Simulation summary

HSE06 on r2SCAN geometries predicts that an O atom (bonded to 3 In and 1 Ga; 3.64 Å from the defect) at an O vacancy (charge +2; the missing O was bonded to 1 In, 1 Ga and 1 Zn; nearest metals Zn at 2.1 Å, In at 2.5 Å, Ga at 3.0 Å, Ga at 3.1 Å and Ga at 3.5 Å) in a-InGaZnO4 obtained at a quenching rate of 270 K ps⁻¹ (remark: such values missed their lab check; a learned potential made the glass) has a C_Q (e²qQ/h) of ¹⁷O of 3.07 MHz. LAK on r2SCAN geometries gives an O atom (bonded to 4 In; 3.08 Å from the defect) at interstitial H (charge +1; as a hydroxyl; nearest metals Zn at 2.3 Å, Zn at 2.6 Å, Zn at 2.7 Å, In at 2.8 Å and In at 2.8 Å) in amorphous mixed oxide of indium, gallium and zinc in the atomic proportions 4:2:3 (remark: such values missed their lab check; a learned potential made the glass) a C_Q (e²qQ/h) of ¹⁷O of -2.01 MHz. r2SCAN with semicore states gives an O atom (bonded to 3 Ga at 1.84 to 2.03 Å) in amorphous oxide of In and Ga in the atomic ratio 1:2 (defect-free, quenched sample 1) (remark: such values missed their lab check; a learned potential made the glass) a C_Q (e²qQ/h) of ¹⁷O of 6.12 MHz. DFT (r2SCAN) gives an O atom (bonded to 2 In and 2 Ga; 3.36 Å from the defect) at an O vacancy holding one H (charge +1; as H on metal; the missing O was bonded to 2 In and 2 Ga; nearest metals Ga at 1.8 Å, Ga at 2.0 Å, In at 2.3 Å, In at 2.4 Å and Ga at 3.4 Å) in amorphous mixed oxide of indium, gallium and zinc in the atomic proportions 4:1:1 (remark: such values missed their lab check; a learned potential made the glass) a C_Q (e²qQ/h) of ¹⁷O of 4.50 MHz and an electric-field-gradient (EFG) asymmetry η of 0.41.